Computed values

In the lab, unstrained HgTe (F-43m) shows an electronic permittivity of 15.1 and a refractive index of 3.7. When cinnabar mercuric telluride (ε<sub>biax</sub> = -0.5% in the (0001) plane) is calculated with DFT (PBE) (remark: doubtful), the average high-frequency dielectric constant is 14.48 and the directionally averaged long-wavelength refractive index is 3.805.